Calculated properties

Compound  Method  Remark  Migration barrier of the Zr_Ru–V_Ru complex [eV]
Zr diffusion in the Ru bulk  DFT-PBEsol  the same calculation in r2SCAN missed its lab check  2.42